bismuth cadmium aluminum oxide BiCd$_2$AlO$_6$ [R3, #146]; r2SCAN+rVV10; rigidity modulus 53 GPa; E 142 GPa